Relaxed structures from a DFT study of a Si vacancy near the interface of Al2O3 on 4H-SiC(0001)

They can include metastable forms and reference structures, such as a clean host or a free molecule. Learned potentials proposed many of the starting structures, and made any amorphous part.

A periodic cell (Al50C75H4O81Si74, charge -1, net moment 3 μB), relaxed in r2SCAN:
284
Lattice="11.0974 0 0 -0.4268 11.0892 0 0.2194 0.2714 24.2736" pbc="T T T"
C 8.171 0.783 0.113
C 10.32 3.067 0.215
C 7.305 3.733 0.207
C 4.269 4.426 0.166
C 6.475 6.639 0.218
C 0.43 8.193 0.21
C 5.577 9.615 0.171
C 0.052 0.077 0.286
C 5.167 1.502 0.304
C 3.421 7.498 0.271
C 8.67 8.9 0.253
C 2.581 10.462 0.283
C 2.204 2.322 0.373
C 1.283 5.224 0.377
C 9.45 5.966 0.425
Si 6.477 0.252 0.804
Si 8.6 2.507 0.79
Si 5.596 3.256 0.838
Si 4.73 6.175 0.766
Si 6.882 8.385 0.788
Si 0.451 1.826 0.886
Si 7.72 5.434 0.905
Si 1.697 7.003 0.873
Si 3.917 9.192 0.901
Si 0.866 9.885 0.889
Si 8.995 10.671 0.85
Si 3.485 1.06 0.981
Si 2.628 4.042 1.002
Si 9.904 7.686 0.993
Si 10.696 4.727 1.054
C 6.467 0.284 2.721
C 8.597 2.508 2.71
C 5.589 3.258 2.733
C 4.727 6.212 2.703
C 6.897 8.423 2.698
C 9.021 10.659 2.739
C 3.469 1.05 2.817
C 0.486 1.793 2.777
C 2.609 4.015 2.845
C 7.723 5.457 2.788
C 1.743 6.959 2.776
C 9.872 7.696 2.844
C 3.888 9.192 2.767
C 0.911 9.915 2.777
C 10.709 4.731 2.882
Si 1.757 0.549 3.423
Si 9.859 1.29 3.391
Si 6.884 2.015 3.367
Si 3.907 2.776 3.434
Si 8.985 4.217 3.437
Si 6.008 4.979 3.391
Si 3.039 5.749 3.417
Si 8.147 7.194 3.412
Si 5.18 7.939 3.358
Si 2.188 8.685 3.418
Si 10.291 9.434 3.423
Si 7.311 10.15 3.38
Si 4.351 10.903 3.431
Si 0.902 3.501 3.462
Si 0.052 6.469 3.464
C 6.91 2.18 5.206
C 7.423 10.035 5.215
C 1.749 0.555 5.311
C 9.866 1.292 5.291
C 3.888 2.774 5.315
C 0.904 3.503 5.336
C 9.01 4.233 5.322
C 6.004 4.993 5.29
C 3.035 5.734 5.31
C 0.051 6.463 5.339
C 8.149 7.186 5.304
C 5.169 7.936 5.269
C 2.187 8.669 5.31
C 10.307 9.431 5.309
C 4.189 10.863 5.258
Si 3.48 1.042 5.932
Si 0.47 1.775 5.936
Si 8.566 2.497 5.928
Si 5.6 3.248 5.921
Si 2.613 4.003 5.938
Si 10.713 4.735 5.946
Si 7.72 5.466 5.923
Si 4.743 6.226 5.925
Si 1.757 6.957 5.946
Si 9.856 7.704 5.927
Si 6.862 8.44 5.924
Si 3.911 9.181 5.93
Si 0.915 9.911 5.931
Si 8.996 10.662 5.921
C 3.455 1.044 7.816
C 0.475 1.773 7.823
C 8.57 2.512 7.819
C 5.603 3.265 7.811
C 2.611 3.999 7.826
C 10.714 4.731 7.83
C 7.73 5.477 7.811
C 4.743 6.22 7.82
C 1.755 6.945 7.833
C 9.859 7.703 7.809
C 6.865 8.425 7.815
C 3.885 9.165 7.828
C 0.909 9.902 7.82
C 9.007 10.654 7.808
C 6.435 0.285 7.967
Si 8.133 0.781 8.426
Si 5.172 1.532 8.416
Si 2.187 2.271 8.448
Si 10.277 2.997 8.438
Si 4.324 4.491 8.441
Si 9.433 5.982 8.445
Si 8.569 8.93 8.44
Si 10.719 11.128 8.435
Si 7.306 3.766 8.453
Si 1.325 5.22 8.46
Si 6.456 6.702 8.46
Si 3.461 7.446 8.459
Si 0.47 8.175 8.451
Si 5.591 9.655 8.459
Si 2.613 10.41 8.453
C 8.124 0.78 10.348
C 5.163 1.556 10.309
C 10.267 2.986 10.324
C 4.322 4.486 10.341
C 9.452 5.997 10.321
C 8.567 8.934 10.325
C 10.724 11.114 10.323
C 2.19 2.279 10.364
C 7.317 3.79 10.376
C 1.325 5.203 10.368
C 6.463 6.694 10.354
C 3.449 7.437 10.363
C 0.479 8.162 10.352
C 5.578 9.638 10.39
C 2.608 10.421 10.366
Si 0.468 1.759 10.906
Si 8.551 2.498 10.899
Si 5.615 3.264 10.925
Si 2.619 4.001 10.949
Si 10.688 4.725 10.946
Si 8.993 10.654 10.912
Si 6.399 0.292 10.973
Si 3.483 1.067 10.963
Si 7.784 5.531 11.038
Si 4.758 6.214 10.954
Si 1.746 6.916 10.969
Si 9.852 7.72 10.963
Si 6.868 8.415 11.009
Si 3.872 9.158 10.967
Si 0.903 9.883 10.953
H 0.493 1.71 12.383
H 4.72 6.185 12.447
O 10.591 4.669 12.533
O 6.175 0.354 12.616
O 3.623 1.156 12.648
O 8.431 2.449 12.568
O 5.607 3.201 12.604
O 2.77 4.018 12.635
O 1.827 6.87 12.639
O 9.748 7.894 12.622
O 6.913 8.271 12.611
O 3.734 9.25 12.628
O 0.88 9.691 12.604
O 9.075 10.731 12.552
O 8.017 5.681 12.678
Al 4.244 10.835 13.476
Al 4.013 2.911 13.559
Al 9.339 4.126 13.647
Al 8.124 7.424 13.563
Al 9.562 1.06 13.746
Al 6.9 2.361 13.747
Al 2.013 8.498 13.669
Al 10.165 9.446 13.686
Al 2.547 5.437 13.921
O 10.315 2.638 14.139
O 10.477 11.136 14.416
O 7.96 1.031 14.608
O 5.132 1.956 14.642
O 7.729 3.771 14.601
O 8.703 8.912 14.623
O 2.712 10.159 14.609
O 3.93 4.406 14.731
O 2.877 7.098 14.731
O 0.471 8.77 14.777
O 2.026 1.697 14.887
Al 1.092 11.07 14.867
O 1.261 4.568 14.96
O 9.755 5.245 15.047
Al 0.697 2.821 15.051
O 5.151 10.464 15.137
O 7.615 6.826 15.243
Al 7.937 5.142 15.727
Al 6.682 11.186 15.779
Al 0.13 5.507 15.973
Al 3.821 9.624 16.066
Al 4.734 1.389 16.25
Al 8.143 8.389 16.222
Al 4.435 4.408 16.416
Al 2.837 7.173 16.487
O 10.951 2.405 16.634
O 0.97 6.902 16.63
Al 0.368 8.629 16.601
O 0.583 10.684 16.615
O 6.224 4.395 16.763
O 4.53 8.009 16.824
O 6.394 1.388 16.895
O 2.311 8.893 16.855
O 7.363 10.019 16.899
O 3.469 11.13 17.028
O 4.046 2.788 17.137
O 9.698 8.465 17.155
O 8.88 5.072 17.316
O 3.248 5.546 17.268
Al 0.227 0.953 17.552
O 0.337 4.718 17.634
Al 6.841 2.955 17.692
Al 10.03 3.581 17.75
O 7.285 7.45 17.718
Al 1.916 10.455 17.855
O 8.521 2.634 18.084
Al 5.621 7.782 18.209
O 1.838 1.115 18.369
Al 1.869 5.183 18.411
Al 8.638 6.483 18.36
O 9.649 11.238 18.534
Al 3.273 2.127 18.58
O 0.577 9.074 18.616
Al 7.118 10.316 18.683
O 5.537 9.488 18.885
Al 9.897 9.078 18.984
O 10.621 2.633 19.235
O 2.37 3.57 19.2
Al 9.143 1.471 19.398
O 6.153 3.464 19.357
O 9.821 7.239 19.421
O 2.683 10.018 19.357
O 7.365 0.815 19.548
O 4.597 1.194 19.471
O 5.352 6.464 19.518
O 8.18 9.298 19.608
O 1.686 6.447 19.681
Al 4.302 10.474 19.673
O 8.128 5.511 19.762
Al 1.778 8.427 19.832
Al 6.467 5.12 19.945
Al 1.004 2.846 20.111
Al 5.91 2.053 20.457
O 3.385 8.14 20.591
Al 9.43 6.285 20.925
O 10.203 9.712 20.926
O 1.514 1.371 21.029
Al 4.42 6.9 21.071
O 9.615 1.167 21.197
O 0.675 4.188 21.184
Al 1.504 5.818 21.43
Al 8.521 9.187 21.407
O 4.517 10.331 21.434
Al 11.152 0.266 21.484
O 1.363 9.083 21.52
O 4.415 2.558 21.599
O 3.417 5.471 21.593
O 11.019 6.846 21.733
O 8.28 7.397 21.709
O 7.202 2.342 21.784
O 6.444 5.147 21.779
O 5.731 7.884 21.851
O 9.249 4.691 22.01
Al 3.024 9.335 22.042
O 7.273 10.363 21.959
Al 2.973 1.442 22.128
Al 8.259 0.946 22.382
Al 7.656 3.958 22.521
Al 0.002 8.515 22.544
Al 5.759 9.604 22.486
Al 3.929 4.066 22.617
Al 6.883 6.786 22.57
Al 10.844 4.204 22.738
O 2.753 10.959 23.025
O 0.403 0.356 23.133
O 3.51 8.024 23.109
O 9.375 9.148 23.107
O 2.59 2.823 23.167
O 1.228 5.262 23.217
H 5.362 1.761 23.484
H 9.72 6.287 23.611

A periodic cell (Al50C75H4O81Si74, charge -1, net moment 1 μB), relaxed in r2SCAN:
284
Lattice="11.0974 0 0 -0.4268 11.0892 0 0.2194 0.2714 24.2736" pbc="T T T"
C 8.169 0.795 0.102
C 10.318 3.077 0.22
C 7.304 3.745 0.207
C 4.269 4.435 0.17
C 6.471 6.652 0.218
C 0.424 8.202 0.208
C 5.57 9.622 0.161
C 0.046 0.087 0.289
C 5.159 1.516 0.289
C 3.417 7.508 0.277
C 8.664 8.91 0.256
C 2.575 10.471 0.281
C 2.202 2.331 0.375
C 1.282 5.232 0.378
C 9.448 5.977 0.425
Si 6.471 0.264 0.769
Si 8.596 2.518 0.786
Si 5.597 3.265 0.836
Si 4.727 6.184 0.769
Si 6.875 8.399 0.785
Si 8.986 10.682 0.849
Si 0.449 1.836 0.887
Si 7.718 5.449 0.904
Si 1.691 7.013 0.873
Si 3.912 9.203 0.898
Si 0.858 9.894 0.887
Si 3.483 1.067 0.977
Si 2.627 4.05 1.004
Si 9.899 7.698 0.992
Si 10.694 4.738 1.056
C 6.458 0.297 2.664
C 8.592 2.521 2.717
C 5.596 3.261 2.74
C 4.725 6.219 2.706
C 6.887 8.444 2.705
C 9.005 10.673 2.746
C 3.472 1.052 2.819
C 0.487 1.801 2.779
C 2.61 4.021 2.846
C 7.719 5.477 2.787
C 1.737 6.969 2.779
C 9.863 7.712 2.844
C 3.88 9.202 2.772
C 0.897 9.925 2.776
C 10.705 4.742 2.885
Si 6.883 2.005 3.344
Si 1.759 0.555 3.423
Si 9.863 1.305 3.396
Si 3.909 2.783 3.438
Si 8.979 4.236 3.433
Si 6.01 4.984 3.392
Si 3.035 5.757 3.422
Si 8.137 7.218 3.415
Si 5.171 7.942 3.363
Si 2.175 8.698 3.416
Si 10.274 9.45 3.425
Si 7.285 10.18 3.355
Si 4.361 10.911 3.396
Si 0.901 3.511 3.465
Si 0.043 6.484 3.468
C 1.805 0.549 5.305
C 9.883 1.312 5.292
C 6.84 1.823 5.274
C 3.902 2.771 5.312
C 0.907 3.513 5.335
C 8.967 4.239 5.314
C 6.019 4.949 5.285
C 3.033 5.74 5.31
C 0.033 6.489 5.34
C 8.114 7.267 5.307
C 5.159 7.929 5.27
C 2.19 8.719 5.305
C 10.238 9.472 5.311
C 7.142 10.32 5.278
C 4.536 10.955 5.304
C 6.46 0.313 5.547
Si 3.551 1.036 5.945
Si 0.504 1.78 5.943
Si 8.559 2.485 5.936
Si 5.621 3.189 5.94
Si 2.623 4.003 5.942
Si 7.703 5.506 5.929
Si 4.748 6.201 5.934
Si 9.832 7.737 5.94
Si 6.812 8.524 5.942
Si 3.934 9.197 5.94
Si 0.884 9.934 5.938
Si 8.924 10.717 5.935
Si 10.702 4.74 5.951
Si 1.759 6.975 5.952
C 3.563 1 7.804
C 0.514 1.775 7.82
C 8.63 2.588 7.81
C 5.653 3.19 7.802
C 2.634 3.985 7.818
C 10.727 4.756 7.826
C 7.723 5.528 7.806
C 4.748 6.195 7.82
C 1.738 6.939 7.83
C 9.828 7.742 7.814
C 6.8 8.527 7.831
C 3.825 9.113 7.82
C 0.869 9.916 7.816
C 8.901 10.723 7.815
Si 5.494 1.239 8.434
Si 2.268 2.238 8.43
Si 10.319 3.019 8.432
Si 7.321 3.792 8.435
Si 4.366 4.428 8.424
Si 9.432 6.006 8.444
Si 0.453 8.183 8.45
Si 2.602 10.401 8.438
Si 10.673 11.153 8.431
Si 8.01 0.94 8.476
Si 1.339 5.213 8.452
Si 6.437 6.752 8.46
Si 3.448 7.415 8.453
Si 8.517 8.984 8.451
Si 5.443 9.762 8.543
C 5.233 1.492 10.309
C 2.229 2.256 10.344
C 10.291 2.983 10.318
C 4.349 4.453 10.324
C 9.463 5.998 10.318
C 0.481 8.156 10.348
C 8.559 8.94 10.335
C 10.724 11.113 10.316
C 8.13 0.78 10.392
C 7.341 3.79 10.36
C 1.341 5.188 10.36
C 6.469 6.693 10.353
C 3.453 7.417 10.359
C 2.613 10.399 10.356
C 5.571 9.619 10.47
Si 3.525 1.039 10.934
Si 0.497 1.754 10.892
Si 8.572 2.502 10.903
Si 5.647 3.226 10.895
Si 2.644 3.981 10.93
Si 10.703 4.721 10.942
Si 4.767 6.189 10.94
Si 0.906 9.879 10.944
Si 9.001 10.658 10.918
Si 6.425 0.267 11.049
Si 7.794 5.525 11.032
Si 1.751 6.903 10.963
Si 9.853 7.722 10.958
Si 6.864 8.401 11.033
Si 3.865 9.134 10.988
H 0.534 1.709 12.37
H 4.724 6.153 12.434
O 10.601 4.667 12.529
O 3.647 1.144 12.628
O 8.45 2.476 12.575
O 5.626 3.179 12.583
O 2.786 4.008 12.62
O 1.831 6.858 12.634
O 9.758 7.888 12.619
O 6.927 8.248 12.633
O 0.878 9.689 12.598
O 9.093 10.727 12.562
O 6.203 0.35 12.689
O 8.031 5.666 12.675
O 3.699 9.234 12.65
Al 4.035 2.912 13.538
Al 4.235 10.835 13.492
Al 9.339 4.112 13.633
Al 8.148 7.409 13.567
Al 6.907 2.345 13.742
Al 2.029 8.496 13.657
Al 10.18 9.444 13.679
Al 9.58 1.053 13.757
Al 2.557 5.434 13.905
O 10.332 2.632 14.134
O 10.489 11.13 14.427
O 7.981 1.032 14.62
O 5.134 1.96 14.642
O 7.73 3.76 14.606
O 8.725 8.901 14.626
O 2.72 10.171 14.624
O 3.942 4.407 14.716
O 2.885 7.095 14.725
O 0.488 8.77 14.773
O 2.035 1.691 14.897
Al 1.1 11.067 14.874
Al 0.71 2.818 15.047
O 1.274 4.565 14.953
O 9.761 5.232 15.042
O 7.63 6.821 15.248
O 5.149 10.472 15.16
Al 7.947 5.134 15.721
Al 6.69 11.188 15.782
Al 0.139 5.502 15.96
Al 3.822 9.626 16.08
Al 4.735 1.381 16.244
Al 8.153 8.387 16.219
Al 4.439 4.403 16.403
Al 2.841 7.17 16.479
O 10.957 2.402 16.632
O 0.974 6.898 16.624
Al 0.375 8.626 16.592
O 0.587 10.677 16.621
O 6.224 4.396 16.763
O 4.533 8.009 16.824
O 6.394 1.386 16.898
O 2.314 8.888 16.864
O 7.371 10.018 16.9
O 3.47 11.131 17.048
O 4.047 2.785 17.131
O 9.707 8.464 17.157
O 8.883 5.069 17.316
O 3.252 5.543 17.262
Al 0.229 0.949 17.545
O 0.341 4.715 17.625
Al 6.843 2.957 17.683
Al 10.033 3.58 17.742
O 7.292 7.452 17.72
Al 1.914 10.451 17.865
O 8.523 2.631 18.077
Al 5.628 7.783 18.203
O 1.834 1.114 18.375
Al 1.872 5.182 18.402
Al 8.643 6.48 18.357
O 9.653 11.239 18.535
Al 3.272 2.125 18.57
O 0.58 9.075 18.625
Al 7.122 10.317 18.681
O 5.541 9.488 18.886
Al 9.9 9.075 18.978
O 10.618 2.642 19.237
O 2.373 3.569 19.196
Al 9.145 1.475 19.392
O 6.159 3.464 19.353
O 9.823 7.239 19.421
O 2.685 10.016 19.366
O 4.596 1.198 19.474
O 5.356 6.462 19.512
O 7.367 0.816 19.551
O 8.186 9.303 19.609
O 1.688 6.443 19.678
Al 4.304 10.481 19.665
O 8.132 5.512 19.764
Al 1.779 8.424 19.833
Al 6.471 5.119 19.938
Al 1.006 2.847 20.105
Al 5.914 2.055 20.45
O 3.382 8.134 20.597
Al 9.431 6.287 20.923
O 10.205 9.709 20.941
O 1.513 1.374 21.032
Al 4.424 6.895 21.058
O 9.616 1.168 21.192
O 0.68 4.186 21.188
Al 1.505 5.818 21.426
Al 8.519 9.19 21.406
O 4.514 10.333 21.429
Al 11.153 0.269 21.484
O 1.365 9.084 21.522
O 4.417 2.565 21.598
O 3.42 5.473 21.594
O 11.02 6.847 21.734
O 8.281 7.399 21.71
O 7.203 2.347 21.783
O 6.444 5.151 21.777
O 5.729 7.883 21.845
O 9.251 4.693 22.013
Al 3.025 9.337 22.037
O 7.27 10.365 21.958
Al 2.977 1.448 22.122
Al 8.26 0.95 22.37
Al 7.657 3.962 22.518
Al -0.004 8.522 22.536
Al 5.754 9.602 22.477
Al 3.932 4.07 22.617
Al 6.881 6.79 22.568
Al 10.847 4.208 22.737
O 2.75 10.964 23.025
O 0.388 0.366 23.136
O 3.513 8.039 23.118
O 9.366 9.154 23.112
O 2.595 2.825 23.171
O 1.23 5.265 23.219
H 5.341 1.792 23.47
H 9.721 6.297 23.611

A periodic cell (Al50C75H4O81Si74), relaxed in r2SCAN:
284
Lattice="11.0974 0 0 -0.4268 11.0892 0 0.2194 0.2714 24.2736" pbc="T T T"
C 8.17 0.777 0.103
C 10.315 3.058 0.226
C 7.304 3.724 0.211
C 4.271 4.412 0.173
C 6.473 6.63 0.214
C 0.427 8.186 0.207
C 5.572 9.603 0.157
C 0.047 0.07 0.289
C 5.16 1.496 0.291
C 3.418 7.486 0.267
C 8.667 8.893 0.251
C 2.576 10.453 0.279
C 2.201 2.313 0.374
C 1.281 5.213 0.379
C 9.449 5.958 0.426
Si 6.473 0.244 0.766
Si 8.593 2.496 0.79
Si 5.599 3.242 0.838
Si 4.729 6.163 0.759
Si 6.878 8.377 0.773
Si 8.987 10.664 0.845
Si 0.448 1.818 0.888
Si 7.719 5.427 0.898
Si 1.692 6.994 0.867
Si 3.913 9.181 0.886
Si 0.86 9.877 0.883
Si 3.483 1.05 0.973
Si 2.628 4.031 1.001
Si 9.902 7.68 0.985
Si 10.693 4.719 1.056
C 6.459 0.272 2.666
C 8.586 2.494 2.73
C 4.727 6.196 2.701
C 6.891 8.417 2.693
C 9.008 10.654 2.745
C 3.472 1.036 2.818
C 0.487 1.782 2.785
C 5.599 3.235 2.75
C 2.61 4.002 2.848
C 7.722 5.452 2.785
C 1.739 6.949 2.776
C 9.869 7.693 2.84
C 3.881 9.178 2.76
C 0.9 9.909 2.778
C 10.703 4.721 2.888
Si 5.175 7.92 3.343
Si 7.288 10.151 3.343
Si 1.763 0.539 3.422
Si 9.862 1.284 3.396
Si 6.878 1.969 3.364
Si 3.909 2.765 3.434
Si 8.977 4.209 3.433
Si 6.012 4.962 3.385
Si 3.037 5.739 3.412
Si 8.145 7.192 3.397
Si 2.176 8.678 3.404
Si 10.276 9.433 3.419
Si 4.359 10.888 3.38
Si 0.902 3.493 3.463
Si 0.045 6.463 3.461
C 1.813 0.54 5.316
C 9.88 1.29 5.299
C 6.826 1.771 5.33
C 3.903 2.759 5.317
C 0.908 3.498 5.338
C 8.965 4.204 5.321
C 6.023 4.931 5.286
C 3.036 5.726 5.306
C 0.039 6.467 5.338
C 8.132 7.23 5.29
C 5.166 7.911 5.256
C 2.191 8.702 5.299
C 10.243 9.457 5.313
C 7.138 10.276 5.264
C 4.532 10.923 5.282
C 6.44 0.214 5.606
Si 3.567 1.02 5.933
Si 0.503 1.767 5.941
Si 8.542 2.448 5.939
Si 5.621 3.176 5.928
Si 2.621 3.995 5.939
Si 10.701 4.721 5.946
Si 7.713 5.482 5.919
Si 4.75 6.191 5.917
Si 1.763 6.963 5.941
Si 9.844 7.718 5.927
Si 6.839 8.479 5.894
Si 3.933 9.19 5.898
Si 0.891 9.924 5.931
Si 8.917 10.692 5.926
C 3.598 1.028 7.822
C 0.512 1.775 7.824
C 8.573 2.539 7.825
C 5.641 3.279 7.813
C 2.63 3.999 7.824
C 10.718 4.743 7.827
C 7.74 5.514 7.802
C 4.751 6.221 7.807
C 1.758 6.957 7.825
C 9.855 7.734 7.805
C 6.863 8.453 7.786
C 3.884 9.18 7.796
C 0.889 9.927 7.816
C 8.886 10.713 7.817
Si 2.256 2.263 8.449
Si 10.299 3.005 8.442
Si 4.338 4.493 8.444
Si 9.443 6.007 8.444
Si 6.453 6.722 8.448
Si 3.468 7.449 8.443
Si 0.471 8.192 8.448
Si 8.557 8.963 8.437
Si 5.576 9.619 8.444
Si 2.62 10.429 8.448
Si 10.674 11.156 8.436
Si 7.965 0.885 8.514
Si 5.378 1.541 8.501
Si 7.329 3.81 8.457
Si 1.334 5.224 8.457
C 10.277 2.997 10.325
C 4.337 4.498 10.342
C 9.46 6.016 10.317
C 6.467 6.722 10.335
C 3.457 7.455 10.342
C 0.482 8.175 10.344
C 8.57 8.955 10.316
C 10.719 11.129 10.32
C 8.114 0.802 10.395
C 5.189 1.568 10.354
C 2.213 2.284 10.359
C 7.329 3.818 10.378
C 1.334 5.212 10.364
C 5.585 9.681 10.352
C 2.609 10.436 10.355
Si 0.482 1.772 10.903
Si 8.559 2.528 10.921
Si 5.633 3.288 10.948
Si 10.694 4.741 10.946
Si 4.766 6.235 10.945
Si 8.995 10.671 10.922
Si 6.408 0.308 11.029
Si 3.495 1.074 10.975
Si 2.632 4.011 10.951
Si 7.789 5.562 11.037
Si 1.752 6.93 10.963
Si 9.856 7.738 10.961
Si 6.877 8.439 10.992
Si 3.87 9.177 10.952
Si 0.904 9.894 10.95
H 0.522 1.722 12.379
H 4.734 6.214 12.437
O 10.582 4.687 12.53
O 8.438 2.487 12.584
O 5.618 3.219 12.621
O 2.779 4.025 12.635
O 1.834 6.882 12.628
O 9.743 7.917 12.616
O 6.905 8.313 12.593
O 3.757 9.258 12.606
O 0.888 9.697 12.598
O 9.079 10.746 12.559
O 6.177 0.322 12.651
O 3.633 1.156 12.657
O 7.994 5.731 12.669
Al 4.239 10.819 13.49
Al 4.015 2.914 13.576
Al 8.108 7.452 13.557
Al 9.362 4.123 13.667
Al 1.999 8.492 13.678
Al 10.167 9.454 13.694
Al 9.573 1.064 13.765
Al 6.908 2.397 13.784
Al 2.553 5.437 13.932
O 10.338 2.64 14.138
O 10.494 11.142 14.416
O 7.967 1.05 14.616
O 7.745 3.795 14.611
O 8.694 8.932 14.619
O 2.717 10.149 14.601
O 5.151 1.977 14.655
O 3.933 4.412 14.736
O 2.872 7.099 14.73
O 0.466 8.766 14.776
O 2.05 1.707 14.885
Al 1.106 11.081 14.876
O 1.266 4.572 14.962
O 9.766 5.258 15.049
Al 0.715 2.824 15.061
O 5.151 10.472 15.147
O 7.617 6.844 15.238
Al 7.949 5.165 15.734
Al 6.687 11.192 15.782
Al 0.137 5.512 15.981
Al 3.826 9.624 16.076
Al 8.145 8.399 16.223
Al 4.742 1.393 16.256
Al 4.442 4.413 16.423
Al 2.839 7.175 16.49
O 10.959 2.405 16.632
O 0.975 6.906 16.635
Al 0.371 8.631 16.605
O 0.589 10.693 16.616
O 6.231 4.402 16.766
O 4.532 8.01 16.824
O 6.401 1.392 16.901
O 2.313 8.897 16.854
O 7.366 10.024 16.9
O 3.468 11.135 17.028
O 4.052 2.792 17.141
O 9.701 8.469 17.152
O 8.891 5.081 17.318
O 3.252 5.549 17.271
Al 0.232 0.959 17.562
O 0.346 4.716 17.635
Al 6.849 2.962 17.692
O 7.289 7.452 17.717
Al 10.037 3.583 17.75
Al 1.918 10.458 17.859
O 8.529 2.638 18.085
Al 5.625 7.78 18.208
O 1.843 1.117 18.376
Al 1.877 5.18 18.416
Al 8.643 6.489 18.364
O 9.654 11.23 18.537
Al 3.28 2.129 18.583
O 0.579 9.076 18.614
Al 7.119 10.316 18.684
O 5.539 9.486 18.885
Al 9.899 9.084 18.98
O 10.633 2.622 19.227
O 2.379 3.57 19.207
Al 9.148 1.469 19.395
O 6.159 3.461 19.357
O 9.824 7.245 19.426
O 2.684 10.015 19.359
O 4.601 1.191 19.471
O 5.355 6.458 19.514
O 7.369 0.816 19.551
O 8.182 9.299 19.608
O 1.687 6.443 19.685
Al 4.302 10.472 19.67
O 8.133 5.512 19.765
Al 1.778 8.422 19.828
Al 6.472 5.117 19.942
Al 1.012 2.839 20.109
Al 5.919 2.047 20.45
O 3.386 8.135 20.589
Al 9.433 6.283 20.925
O 10.205 9.706 20.935
O 1.517 1.364 21.033
Al 4.418 6.89 21.062
O 9.62 1.167 21.194
O 0.674 4.178 21.187
Al 1.502 5.81 21.431
Al 8.521 9.182 21.403
O 4.513 10.328 21.433
Al 11.155 0.263 21.484
O 1.364 9.077 21.518
O 4.417 2.552 21.599
O 3.417 5.465 21.599
O 11.02 6.837 21.739
O 8.282 7.394 21.712
O 7.203 2.337 21.786
O 6.444 5.141 21.779
O 5.727 7.876 21.848
O 9.248 4.684 22.016
Al 3.025 9.326 22.035
O 7.274 10.358 21.957
Al 2.979 1.434 22.123
Al 8.262 0.942 22.369
Al 7.655 3.951 22.519
Al -0.002 8.512 22.534
Al 5.758 9.595 22.471
Al 3.932 4.057 22.614
Al 6.881 6.779 22.563
Al 10.842 4.191 22.737
O 2.749 10.95 23.027
O 0.393 0.357 23.137
O 3.504 8.015 23.109
O 9.373 9.146 23.11
O 2.594 2.811 23.171
O 1.225 5.246 23.223
H 5.343 1.776 23.472
H 9.724 6.277 23.613
